r2SCAN+rVV10 gives a surface Hf atom (bonded to 3 O and 4 F, and to O of the adsorbate; 2.1 Å below the adsorbate-free surface's top heavy atom) beside intact adsorbed iPrOH on fluorinated (-111) surface of monoclinic HfO2 with 18.3 F atoms per nm² (coverage 0.76 per nm²) (remark: the surface is metastable, as it has a lower form; a bond of the surface opens) a smallest bond length d(Hf–O) of 1.96 Å, a maximum bond distance r_max(Hf–O) of 2.30 Å, a smallest bond length d(Hf–F) of 2.04 Å, a maximum bond distance r_max(Hf–F) of 2.41 Å and a d(Hf–O_ads) of 2.21 Å.